DFT results

Task: estimate the r2SCAN meta-GGA result for Au solute in HfC (Fm-3m) (chemical potentials bounded by the elemental phases or spontaneous vacancy formation, competing compounds not considered) (remark: this method missed its lab check; this route is in doubt).
Answer: activation energy for Hf-vacancy-mediated diffusion at equilibrium under Hf-rich conditions, referenced to the most stable site 13.59 eV and C-rich equilibrium activation enthalpy of diffusion via V_Hf, with its most stable site as the zero of energy 9.26 eV